* GaAlS2Se [Cm], (010) surface, 5.6 Å film: hybrid DFT (HSE06) (remark: doubtful: the cells may differ in a second way, such as a distortion that only some of them made, so their differences needn't come from the stated change) computed smallest direct gap 3.325 eV
* VNbO4 [Cmm2], (100) surface, 9.9 Å film: HISS computed band gap E_g 0.00 eV
* LaCuIn2 [Cmcm]: hybrid DFT (HSE06) (remark: doubtful: it includes the strain energy of another functional's geometry) enthalpy of formation -0.46 eV atom⁻¹
* Cu3NiSe4 [P-43m]: MACE-MPA-0 (machine-learned potential) atomic volume 21.7 Å^3/atom
* MgTi2C [R-3m]: r2SCAN+D3(BJ) electronic density of states near the Fermi level (within about 0.2 eV) 0.521 states/eV per atom, average v_F 2.913 10⁵ m/s
* MgCdZnTe3 [Cm], (010) surface, 4.5 Å film: HISS+SOC electron affinity (EA) 2.86 eV
* MgBeSe2 [I-42d], Sb substituting for Se, 1 in 16: TASK total spin moment per cell 0.993 μ_B, highest spin magnetic moment among all atomic sites 0.323 μ_B
* Co2Pd2Ni(110) slab [I4mm], t_film = 5.5 Å: HSEsol (remark: doubtful: it includes the strain energy of another functional's geometry) γ_surf 1.66 J m⁻²